DFT results

rev-vdW-DF2//r2SCAN+rVV10 run on diamond(100)-(2×1), with one H on each dimer atom, etch step (*C)2(*CH)CH + HF(g) → (*C)2(*CH)CF + H2(g) (HF replacing H), 1.01 nm² cell (remark: r2SCAN+rVV10 missed its lab check on barriers) finished: E(TS) − E(adsorbed reactants) = 3.66 eV, transition-state energy minus the sum of the isolated reactant energies = 3.53 eV, ΔE‡_rev (adsorbed products → TS) = 2.97 eV, max(E_later − E_earlier) over all pairs of states on the reaction pathway, desorption included = 3.66 eV
HSE06-D3(BJ)//r2SCAN+rVV10 with a ωB97M-V cluster correction run on (0001)-oriented beta-Si₃N₄ with surface concentrations of 6.0 NH₂/nm2 and 6.0 NH/nm2, reaction N-SiH2(SiH3)* + NH3 → N-SiH2(NH2)* + SiH4 (co-reactant's ligand exchange; following N-H* + Si3H8 → N-SiH2(SiH3)* + SiH4; the grafted Si is bonded to one NH of the surface), 1.50 nm² cell (remark: r2SCAN+rVV10 missed its lab check on barriers) finished: E(TS) − E(adsorbed reactants) = 1.23 eV, energy of the activated complex with the isolated reactants taken as zero = 0.87 eV, ΔE‡_rev (adsorbed products → TS) = 1.73 eV, overall barrier Eb (biggest climb from any state to a downstream state, up to and including desorption) = 1.23 eV
rev-vdW-DF2//r2SCAN+rVV10 run on clean Al(111), reaction NH3 → NH2* + H* (dissociative adsorption), 1.10 nm² cell (remark: r2SCAN+rVV10 missed its lab check on barriers) finished: surface reaction barrier from the adsorbed reactant, E_act = 1.26 eV, ΔE‡ measured from the infinitely separated reactants = 0.55 eV, activation energy for the back reaction = 0.60 eV
RPBE//r2SCAN+rVV10 run on F-terminated Ge(110) (one F per surface Ge atom), etch step (*Ge)(*GeF)2GeF + H2O(g) → (*Ge)(*GeF)2Ge(OH) + HF(g) (H2O replacing F), 1.36 nm² cell (remark: r2SCAN+rVV10 missed its lab check on barriers) finished: E(TS) − E(adsorbed reactants) = 0.65 eV, transition-state energy minus the sum of the isolated reactant energies = 0.54 eV, Ea,rev (from an intermediate) = 0.11 eV, max(E_later − E_earlier) over all pairs of states on the reaction pathway, desorption included = 0.65 eV
HSE06-D3(BJ)//r2SCAN+rVV10 run on clean (2×2)-reconstructed GaAs(111)A surface, reaction PH2C(CH3)3(g) → PHC(CH3)3* + H* (dissociative adsorption; PHC(CH3)3 goes to the Ga atom and H to the As atom) at two bonded surface atoms (bare Ga and bare As), 1.66 nm² cell (remark: r2SCAN+rVV10 missed its lab check on barriers) finished: surface reaction barrier from the adsorbed reactant, E_act = 1.43 eV, ΔE‡ measured from the infinitely separated reactants = 0.34 eV, activation energy for the back reaction = 0.91 eV
ωB97M-V//r2SCAN+rVV10 run on hydroxylated α-Al2O3(0001), with 15.3 bridging OH per nm², reaction (O)2Al(OiPr)* + H2O → (O)2Al(OH)* + iPrOH (co-reactant's ligand exchange; following O-H* + AlMe2(OiPr) → O-AlMe(OiPr)* + CH4 and then O-H* + O-AlMe(OiPr)* → (O)2Al(OiPr)* + CH4; the grafted Al is bonded to two O and one OH of the surface), 1.37 nm² cell (remark: r2SCAN+rVV10 missed its lab check on barriers) finished: surface reaction barrier from the adsorbed reactant, E_act = 0.89 eV, ΔE‡ measured from the infinitely separated reactants = 0.15 eV, ΔE‡_rev (adsorbed products) = 0.15 eV, max(Ej − Ei) over all states i and later states j of the reaction path, including the desorbed state = 0.91 eV
r2SCAN+rVV10 run on amorphous SiO2 with 4.1 OH per nm², etch step (*O)3Si(OH) + HF(g) + HF(g) → (*O)3SiF + HF(g) + H2O(g) (HF replacing OH, with a second HF as the proton's relay), at a site where one Si atom starts bonded to O at 1.59, O at 1.61, O at 1.64, O at 1.65 Å, 1.45 nm² cell (remark: this method missed its lab check on barriers; one patch of a glass that a learned potential made; one site of one small amorphous model; the surface is metastable, as it has a lower form) finished: forward activation barrier starting from the adsorbed reactant = 1.16 eV, relative energy of the transition state, with the separated reactants as zero = -0.31 eV, barrier for the reverse step, starting from the adsorbed products = 0.69 eV, largest cumulative energy rise from any state to a later one on the reaction and desorption pathway = 1.30 eV
rev-vdW-DF2 on r2SCAN+rVV10 geometries run on borophosphosilicate glass (Si₂₈B₆P₄O₇₅, B:P:Si = 3:2:14), reaction Si-O + H2S → Si-SH + H-O of one molecule with one Si-O bond, at one 1.66 Å bond picked for a low transition state, with the attacked Si bonded to 4 O, and the leaving O to 1 P and 1 Si at an angle of 123° to the bond (remark: barely checked against measurements; the glass is a bond-switching model; other bonds change too; probably about 0.2 eV too low, to judge by coupled cluster on molecules) finished: barrier height from the molecule's lowest-energy configuration adjacent to the bond = 1.07 eV